| Crystal | Space group | Theory | Volume per atom [Å^3/atom] |
|---|---|---|---|
| cubic Cu4 Pd12 S7 | I-43m, #217 | DFT (r2SCAN) | 15 |
| SrCaZr10Bi2N5 | Cmcm | DFT (r2SCAN) | 20 |
| triclinic Gd1 Hg10 Li1 S8 Se4 | P1, #1 | r²SCAN+rVV10 | 27 |
| trigonal Ba6 Na4 Rb2 Sr3 Te12 | P-3m1, #164 | rev-vdW-DF2 | 39 |